DFT results

vdW-DF-cx run on Mg2AuAlTe4 (I-42m) (remark: without LO-TO splitting) finished: highest-frequency Γ mode without LO–TO splitting = 307 1/cm
HSE06 run on La2Au3Al4Ge (P-4m2), -3% uniaxial deformation along [100] finished: theoretical energy gap = 0.00 eV